IGZO [#160], hydrogen-for-oxygen substitution, ordered cell, site: O (nearest neighbors 1 Ga, 3 Zn), charge state: +1, defect conc.: 1e20 cm^-3, carrier scattering excluded; PBEsol (partly with r2SCAN force constants) + T-matrix and Boltzmann transport (remark: the same calculation in r2SCAN missed its lab check on dopants that give free carriers; the defect's scattering is probably a little low; the real, disordered material conducts heat much less well); mean phonon-defect scattering rate (0.5 THz): 0.012 ns⁻¹; mean phonon-defect scattering rate (1 THz): 0.21 ns⁻¹; mean phonon-defect scattering rate (1.5 THz): 1.5 ns⁻¹; mean phonon-defect scattering rate (2 THz): 19 ns⁻¹; mean phonon-defect scattering rate (3 THz): 71 ns⁻¹; mean phonon-defect scattering rate (4 THz): 49 ns⁻¹
a free-standing (001) film of 6 cation layers cut from antipolar orthorhombic (Pbca) HfO2, indexed on a 10.0 × 5.2 × 5.0 Å cell, with 5 H2O taken up on each face per 52 Å² cell; one-shot HSE06 on r2SCAN+rVV10 orbitals and geometries (remark: the same calculation in r2SCAN+rVV10 missed its lab check); surface energy (mean of both faces, relative to the crystal and free H2O at 0 K): -0.15 J/m2; energy change from the bare film (per H2O taken up, negative if favorable): -1.235 eV
orthorhombic lanthanum lutetium oxide; DD-PBE0 on r2SCAN+rVV10 geometries (remark: 4f levels left out); computed band gap: 6.97 eV [experiment: optical gap = 5.6 eV (perovskite)]
a Ga vacancy with added 3 H near the interface of amorphous Al2O3 on amorphous InGaZnO4, 0.4 Å into the amorphous InGaZnO4 from interface 1; HISS (remark: one site in one model; a metastable level in HSE06; includes a wider rearrangement of the stack; the same calculation in HSE06 missed its lab check); transition level above valence band of amorphous InGaZnO4 (+4/+3): 2.61 eV; transition level above valence band of amorphous InGaZnO4 (+3/+2): 1.77 eV
gaseous Al(OSiF(OSiH3)2)(CH3CH(CH3)O)(CH3); ωB97X-D3(BJ); dipole moment: 4.69 D
α-tin(II) oxide [#129], magnesium in an interstitial position; r2SCAN+rVV10 with HSE06 band edges (remark: an unsure finite-size correction; a lower state may be missing; a charge may not be stable; the carriers probably lie mostly on the host's atoms; this method missed its lab check); transition level above valence band (+2/+1): 0.14 eV; transition level below conduction band (+2/+1): 0.14 eV
clean Ru(0001) surface, Si atom (bonded to C and 3 Cl) of intact adsorbed Si(nPr)Cl3, coverage = 0.99/nm2; RPBE ΔSCF on r2SCAN+rVV10 geometries (remark: its lab check passed, but had no case like this; at best metastable, as a reacted form is lower); core-level Si 2p3/2 binding energy (from the Fermi level, calibrated to one measured line): 102.55 eV
CHOH(ads) on CO-precovered Rh(111) with a CO areal density of 9.9 × 10^14 cm⁻², slab cell with a surface area of 1.01 nm²; r2SCAN+rVV10//rev-vdW-DF2 (remark: the same calculation in rev-vdW-DF2 missed its lab check on clean surfaces; the slab's lower magnetic state isn't used); formation energy (against CH4(g), H2O(g) and H2(g)): 1.28 eV; change in adsorption energy from the clean surface (positive if weaker): 0.01 eV
layered hexagonal (held flat) Al0.67Sc0.33N with Gd on 8.33% of the cation sites, stress-free, one quasi-random Al28Sc16Gd4N48 cell; r2SCAN+rVV10; effective coordination number of Al: 4.4; mean bond length of Al: 1.982 Å; effective coordination number of Sc: 4.7; mean bond length of Sc: 2.123 Å; effective coordination number of Gd: 4.9; mean bond length of Gd: 2.258 Å
hydrogenated amorphous silicon carbide (SiC:H) with 42% H (modelled as Si40C44H60), reaction Si-CH3 + HCl → Si-Cl + CH4 of one molecule with one Si-CH3 bond, at one 1.89 Å bond picked as typical, with the attacked Si bonded to 3 C and 1 Si, and the leaving C to 3 H and 1 Si at angles of 107°, 107° and 119° to the bond; r2SCAN+rVV10 (remark: this method missed its lab check on reaction energies; the glass is a bond-switching model); free energy of reaction (each gas at 1 bar, with the by-product removed to the gas, 25 °C): -1.22 eV; free energy of reaction (each gas at 1 bar, with the by-product removed to the gas, 400 °C): -1.20 eV; free energy of reaction (each gas at 1 bar, with the by-product removed to the gas, 900 °C): -1.15 eV
gaseous CI⁺, singlet, cation of: iodomethylidyne radical; ωB97X-D3(BJ); Hirshfeld charge on the C atom: 0.24 e; Hirshfeld charge on the I atom: 0.76 e
MnP-type PdGe [Pnma], r2SCAN structure, axes b < a < c; LAK + Boltzmann transport with a constant mean free path (remark: the same calculation in r2SCAN missed its lab check); apparent carrier density from the size of the mean Hall coefficient at 295 K: 5.12 ×10²² cm⁻³; Hall mobility at 295 K per nm of mean free path: 0.811 cm²/(V s)
4H-carborundum [#186], diffusion of carbon-site boron via carbon vacancies, path: the lowest for long-range travel within one plane, charge -1; HSE06 hybrid DFT (remark: not checked against measurements); migration barrier: 4.20 eV
oxidation of the Ge–H bond in the Ge cluster model Ge(GeH3)2(OH)-H by H2O2 in aqueous solution, +3 explicit H2O, 1 M etchant, 1-step oxidation; LC-ωPBE-D3(BJ)/SMD//B3LYP-D4 (remark: this method missed its lab check); Gibbs energy of the reactant complex relative to the separated reactants (25 °C): 20.4 kJ/mol; Gibbs energy of the transition state relative to the separated reactants (Ge-O forms, H-O forms, Ge-H breaks, O-O breaks and H transfer, 25 °C): 176.8 kJ/mol; Gibbs energy of the product complex relative to the separated reactants (25 °C): -367.7 kJ/mol
one Al atom on free-standing pristine monolayer 1T-HfSe2; HSE06+rVV10 on r2SCAN+rVV10 geometries (remark: the same calculation in r2SCAN+rVV10 missed its lab check); binding energy (at its deepest site, against the free atom, positive if bound): 2.33 eV
zinc-blende gallium monoarsenide, hydrogen-for-arsenic substitution, charge state -2, off-site H (interstitial–vacancy-like), free-carrier scattering neglected, defect concentration 1×10²⁰ cm⁻³; PBEsol (partly with r2SCAN force constants) + T-matrix and Boltzmann transport (remark: the same calculation in r2SCAN missed its lab check on dopants that give free carriers; the defect's scattering is probably a little low; from a small supercell, whose images affect the defect strongly; rough, as an atom is too loosely held to be harmonic; rough, as it relaxed to another structure than r2SCAN's; that move may be an artifact of one k-point; rough, as its distortion may be an artifact of one k-point); mean phonon-defect scattering rate from the force-constant change alone (0.5 THz): 77 ns⁻¹; mean phonon-defect scattering rate from the force-constant change alone (1 THz): 31 ns⁻¹; mean phonon-defect scattering rate from the force-constant change alone (1.5 THz): 61 ns⁻¹; mean phonon-defect scattering rate from the force-constant change alone (2 THz): 84 ns⁻¹; mean phonon-defect scattering rate from the force-constant change alone (3 THz): 84 ns⁻¹; mean phonon-defect scattering rate from the force-constant change alone (4 THz): 220 ns⁻¹
the aqueous cleavage of the B-O bond of [B(OH)F2-OSiH3]⁻ (a cluster model of borosilicate glass) by H3PO4, 3 further explicit waters, etchant at 1 mol/L, dissociative path; PBE0-D3(BJ)/SMD//B3LYP-D4 (remark: this method missed its lab check; rough, as its top isn't a saddle); Gibbs energy barrier at 25 °C (largest rise from the reactants or any minimum reached first): 53.4 kJ/mol; log10 of the Eyring rate per bond in s⁻¹ (25 °C, 1 mol/L of etchant): 3.4
AlI3 adsorbed on (110)-oriented, Al/Ni-terminated NiAl after predeposition of 12.8 Al atoms per nm², slab cell with a surface area of 0.94 nm²; rev-vdW-DF2; shortest bond from adsorbate Al to surface Al: 2.78 Å; shortest bond from adsorbate I to surface Al: 2.74 Å; longest Al-I bond length within the adsorbate: 2.78 Å
the reaction Si(CH3)3(OH)* → Si(CH3)2(OH)* + CH3* on Mo(110); rev-vdW-DF2 (remark: not checked against measurements); reaction energy (each species adsorbed separately): -0.97 eV
Pt(111) under 1.5% of biaxial compression; DFT (PBEsol); work function: 5.82 eV
hexagonal indium mononitride, phosphorus-for-indium substitution, charge state +2, free-carrier scattering neglected, defect concentration 1 × 10²⁰ cm⁻³, directionally averaged; HSE06 (partly with r2SCAN force constants) + T-matrix and Boltzmann transport (remark: the same calculation in r2SCAN missed its lab check on dopants that give free carriers); lattice thermal conductivity at 300 K (with only the defect's mass change): 79.5 W/(m K)
amorphous InGaZnO_x (In/Ga/Zn molar ratio 3/1/2), O atom (bonded to 4 In; 3.64 Å from the defect) at interstitial H (charge +1; as a hydroxyl; nearest metals In at 2.4 Å, In at 2.6 Å, In at 2.8 Å, In at 2.9 Å and In at 3.4 Å); r2SCAN meta-GGA (remark: such values missed their lab check; a learned potential made the glass); quadrupole coupling C_Q of ¹⁷O: -2.44 MHz; field-gradient asymmetry η: 0.63
β-trisilicon tetranitride, lithium-for-silicon substitution, defects of charge -3, no scattering by free electrons or holes, mean over crystal directions; HSE06 (partly with r2SCAN force constants) + T-matrix and Boltzmann transport (remark: the same calculation in r2SCAN missed its lab check on dopants that give free carriers; the defect's scattering is probably a little low; this method makes the pure crystal's conductivity far too high; a defect's relative effect may be much too large); threshold defect concentration (lowering the lattice thermal conductivity at 300 K by 10%): 7.2e+18 cm⁻³; threshold defect concentration (lowering the lattice thermal conductivity at 300 K by 50%): 1.1e+20 cm⁻³
anatase titanium(IV) oxide [#141], potassium-for-titanium substitution; HSE06 hybrid DFT (remark: this charge state isn't settled); distance from the K atom to its nearest neighbour, O (charge -3): 2.23 Å; displacement of the K atom from the lattice site (charge -3): 0.01 Å